Calculated properties

We ran GW (G0W0@PBE) on monoclinic sodium azide (NaN<sub>3</sub>) [C2/m] (at 1.5 GPa) and found that its calculated VBM–CBM gap is 7.78 eV.